DFT results

- H₂ adsorbed on Mo(321) with an Cl precoverage of 7.2 nm⁻², in-plane cell area 1.11 nm²: r2SCAN+rVV10//rev-vdW-DF2 (remark: a rough estimate, and no saddle) energy to press the molecule through the layer, relative to the gas 0.19 eV
- SiH₃CH₃ adsorbed on Si-terminated TaSi₂(101̄2) precovered with 7.9 Br per nm², in-plane cell area 1.53 nm²: rev-vdW-DF2 (remark: the layer has a lower arrangement that the search missed; may include a further rebuilding of the surface; a rough estimate, and no saddle; the path's top lies elsewhere) energy to press the molecule through the layer, relative to the gas 1.05 eV
- MoI₄ on Si-terminated tetragonal MoSi₂(112) with 8.1 preadsorbed Cl atoms per nm², in-plane cell area 1.24 nm²: r2SCAN+rVV10//rev-vdW-DF2 (remark: the layer has a lower arrangement that the search missed; may include a further rebuilding of the surface; a rough estimate, and no saddle; the path's top lies elsewhere) energy to press the molecule through the layer, relative to the gas 0.72 eV
- H2 adsorbed on Al/Ni-terminated NiAl(110) precovered with 7.5 I per nm², 0.94 nm² cell: rev-vdW-DF2 (remark: a rough estimate, and no saddle) energy to press the molecule through the layer, relative to the gas 0.73 eV